Computed values

r²SCAN+U gives Cs2AcPu3O12 [C2/m] a Pu 6d PDOS per atom integrated over occupied states of 1.6, a barycentre of the filled part of the Pu 6d band referenced to the valence band edge Ev of -3.69 eV, a Pu 5f PDOS per atom integrated over occupied states of 4.7, a barycentre of the filled part of the Pu 5f band referenced to the valence band edge Ev of -2.13 eV, an O 2p PDOS per atom integrated over occupied states of 4.5 and a barycentre of the filled part of the O 2p band referenced to the valence band edge Ev of -2.64 eV.
r2SCAN meta-GGA predicts that P2I2O9 [Cc] has a P 3p PDOS per atom integrated over occupied states of 1.0, a barycentre of the filled part of the P 3p band referenced to the valence band edge Ev of -6.03 eV, an I 5p PDOS per atom integrated over occupied states of 2.7, a barycentre of the filled part of the I 5p band referenced to the valence band edge Ev of -4.81 eV, an O 2p PDOS per atom integrated over occupied states of 4.9 and a barycentre of the filled part of the O 2p band referenced to the valence band edge Ev of -3.69 eV.
r2SCAN meta-GGA predicts that Ir2 La1 Ni3 [Cmmm, No. 65] has an Ir 5d PDOS per atom integrated over occupied states of 8.0 and an Ir 5d-band center vs. EF (occupied states) of -2.98 eV.
r²SCAN+U predicts that Ca1 Fe1 O12 P3 Ti1 [R3c, No. 161] has a Fe 3d PDOS per atom integrated over occupied states of 5.6, a barycentre of the filled part of the Fe 3d band referenced to the valence band edge Ev of -5.64 eV, a Ti 3d PDOS per atom integrated over occupied states of 1.9, a barycentre of the filled part of the Ti 3d band referenced to the valence band edge Ev of -4.15 eV, a P 3p PDOS per atom integrated over occupied states of 1.0 and a barycentre of the filled part of the P 3p band referenced to the valence band edge Ev of -5.25 eV.
r2SCAN meta-GGA gives Ni3 S4 Ta1 [P-43m, No. 215] a Ni 3d PDOS per atom integrated over occupied states of 8.7, a Ni 3d-band center vs. EF (occupied states) of -1.86 eV, a Ta 5d PDOS per atom integrated over occupied states of 4.2, a S 3p PDOS per atom integrated over occupied states of 4.5 and a S 3p-band center vs. EF (occupied states) of -4.28 eV.
r2SCAN meta-GGA gives Eu1 Ge1 Li2 Se4 [I-42m, No. 121] a Eu 5d PDOS per atom integrated over occupied states of 1.3, a Eu 4f PDOS per atom integrated over occupied states of 7.0, a barycentre of the filled part of the Eu 4f band referenced to the valence band edge Ev of -0.07 eV, a Ge 4s PDOS per atom integrated over occupied states of 1.3, a barycentre of the filled part of the Ge 4s band referenced to the valence band edge Ev of -10.74 eV and a Ge 4p PDOS per atom integrated over occupied states of 2.2.
r2SCAN meta-GGA predicts that Pt3 Th7 [P6_3mc, No. 186] has a Th 6d PDOS per atom integrated over occupied states of 2.9, a Th 6d-band center vs. EF (occupied states) of -1.93 eV, a Th 5f PDOS per atom integrated over occupied states of 0.5, a Th 5f-band center vs. EF (occupied states) of -1.63 eV, a Pt 5d PDOS per atom integrated over occupied states of 8.7 and a Pt 5d-band center vs. EF (occupied states) of -4.15 eV.
r2SCAN meta-GGA gives As1 Ca2 Mg1 N1 [P4/mmm, No. 123] an As 4s PDOS per atom integrated over occupied states of 1.8, an As 4s-band center vs. EF (occupied states) of -10.09 eV, an As 4p PDOS per atom integrated over occupied states of 4.9, an As 4p-band center vs. EF (occupied states) of -1.97 eV, a N 2p PDOS per atom integrated over occupied states of 5.0 and a N 2p-band center vs. EF (occupied states) of -2.45 eV.
r2SCAN meta-GGA predicts that Fe6 Pt5 Rh1 [Immm, No. 71] has a Fe 3d PDOS per atom integrated over occupied states of 6.5, a Fe 3d-band center vs. EF (occupied states) of -3.35 eV, a Rh 4d PDOS per atom integrated over occupied states of 8.4, a Rh 4d-band center vs. EF (occupied states) of -2.63 eV, a Pt 5d PDOS per atom integrated over occupied states of 9.0 and a Pt 5d-band center vs. EF (occupied states) of -3.79 eV.
r2SCAN meta-GGA predicts that Co2 In2 Ir2 Mn1 Ti1 [P-4m2, No. 115] has an Ir 5d PDOS per atom integrated over occupied states of 8.1, an Ir 5d-band center vs. EF (occupied states) of -2.84 eV, an In 5s PDOS per atom integrated over occupied states of 1.2, an In 5s-band center vs. EF (occupied states) of -6.87 eV, an In 5p PDOS per atom integrated over occupied states of 2.6 and an In 5p-band center vs. EF (occupied states) of -3.68 eV.
r2SCAN meta-GGA gives Ag4 La1 Zn1 [F-43m, No. 216] a Zn 3d PDOS per atom integrated over occupied states of 10 and a Zn 3d-band center vs. EF (occupied states) of -7.27 eV.
r²SCAN+rVV10 gives ordered MoTe1.5Se0.5 [P3m1, No. 156] a Se 4p PDOS per atom integrated over occupied states of 4.2 and a barycentre of the filled part of the Se 4p band referenced to the valence band edge Ev of -3.53 eV.
r²SCAN+rVV10 gives Au4 Ba1 Sb4 [P4_2/n, No. 86] a Sb 5p PDOS per atom integrated over occupied states of 3.6 and a Sb 5p-band center vs. EF (occupied states) of -3.31 eV.
r²SCAN+rVV10 gives C18H28Cl4N4O10S2Zn [P-1, No. 2] a N 2p PDOS per atom integrated over occupied states of 2.8, a barycentre of the filled part of the N 2p band referenced to the valence band edge Ev of -4.12 eV, a H 1s PDOS per atom integrated over occupied states of 0.7, a barycentre of the filled part of the H 1s band referenced to the valence band edge Ev of -4.86 eV, a Zn 3d PDOS per atom integrated over occupied states of 10 and a barycentre of the filled part of the Zn 3d band referenced to the valence band edge Ev of -3.84 eV.
r2SCAN meta-GGA gives Cd1 Mn1 O8 Pa2 [C2, No. 5] a Cd 4d PDOS per atom integrated over occupied states of 9.9, a barycentre of the filled part of the Cd 4d band referenced to the valence band edge Ev of -6.49 eV, a Mn 3d PDOS per atom integrated over occupied states of 4.8, a barycentre of the filled part of the Mn 3d band referenced to the valence band edge Ev of -3.01 eV, a Pa 6d PDOS per atom integrated over occupied states of 1.5 and a barycentre of the filled part of the Pa 6d band referenced to the valence band edge Ev of -3.65 eV.
r2SCAN meta-GGA predicts that Ga3 N3 Nb4 V2 [C2/c, No. 15] has a Nb 4d PDOS per atom integrated over occupied states of 3.9, a Nb 4d-band center vs. EF (occupied states) of -3.33 eV, a V 3d PDOS per atom integrated over occupied states of 3.8, a V 3d-band center vs. EF (occupied states) of -2.36 eV, a Ga 4s PDOS per atom integrated over occupied states of 1.1 and a Ga 4s-band center vs. EF (occupied states) of -6.81 eV.